r²SCAN predicts that Mn2Pt3In2 (Cmm2, #35) has an enthalpy of formation of -0.53 eV atom⁻¹. r²SCAN gives BePdF6 (P-1, #2) an enthalpy of formation of -2.13 eV atom⁻¹. r²SCAN gives WO3 (P21/c) an enthalpy of formation of -2.31 eV atom⁻¹. In experiments on WO3 (monoclinic, P21/c), the formation enthalpy is -842.7 kJ/mol (298 K). r²SCAN gives NaTi2Cd2C (P6_3/mmc, #194) a modulus of rigidity (G) of 34 GPa and a modulus of elasticity of 86 GPa. r2SCAN+U gives LiMgFeF6 (P312, #149) an enthalpy of formation of -3.12 eV atom⁻¹. HSEsol predicts that CdGaAlS4 (P3m1, #156) has a theoretical bandgap energy of 1.76 eV. r²SCAN predicts that Ba2Sn (Pnma, #62) has an enthalpy of formation of -0.77 eV atom⁻¹. GGA-PBE gives elpasolite Cs2NaGdCl6 an average volume per atom of 32.9 Å³ per atom. HSE predicts that KMgP (P4/nmm) has an average volume per atom of 24.9 Å³ per atom. r²SCAN predicts that LiMnF3 (R3c) has an average volume per atom of 10.9 Å³ per atom. r²SCAN gives GdNi2S (Pnma, #62) a largest local moment of 7.10 μ_B, a net magnetization of 1.36 T, an absolute DOS spin polarization at EF of 9 % and a min(E_non-FM) − EFM of 9 meV per magnetic atom. RPBE predicts that ReTcB4 (Pmmn, #59) (compare: mixture) has a volume calculated with the RPBE functional of 9.22 Å³ per atom and a RPBE formation energy of -0.437 eV atom⁻¹.